1. aqueous [Ga(NCS)(H2O)5]²⁺, octahedral, singlet, ligand bound by 1 N; ligand, in any protonation state: thiocyanate: ωB97M-V/SMD//B3LYP-D4 with no outer waters ligand N–Ga Wiberg bond order 0.58, minimum Ga–water Wiberg bond order 0.38, highest WBI among the Ga–H2O bonds 0.39